First-principles data

Calculations on CaLa8Ru27Si17C (Amm2) (element: Ru) with r²SCAN, calibrated yield an isomer shift (IS) of ruthenium-99 of -0.39 mm/s.